PBE+D3(BJ) gives AlGa2InO6 [Cm] (remark: doubtful: it includes the strain energy of another functional's geometry) a mixing energy relative to InGa<sub>3</sub>O<sub>6</sub> and InAl<sub>3</sub>O<sub>6</sub> in the Cm structure of 2.045 meV atom⁻¹.